| crystal | space group | method | formation energy [eV/atom] | expt. |
|---|---|---|---|---|
| Mn3Cr4Fe3CoSi5 | No. 160 | MACE-MPA-0 (machine-learned potential) | -0.3 | - |
| GaAsO4 | No. 20 | MACE-MPA-0+D3(BJ) (machine-learned potential) | -1.7 | GaAsO4 (P3121): formation enthalpy -240.6 kcal/mol (298 K) |